According to PBEsol on r2SCAN+rVV10 geometries, a perovskite (SrHfO3)_8 cell with Zn occupying 1 and Ta occupying 2 of the Hf positions (lowest arrangement found, stress-free, space group P-1, pseudocubic axes a ≤ b ≤ c) (remark: not checked against measurements) has an average Born effective charge of Ta along the a axis of 6.92 e, a bb component of the Born effective charge tensor averaged over Ta sites of 6.61 e, a mean Z*_cc(Ta) of 6.61 e, an average Born effective charge of Hf along the a axis of 5.79 e, a bb component of the Born effective charge tensor averaged over Hf sites of 5.81 e and a mean Z*_cc(Hf) of 5.80 e.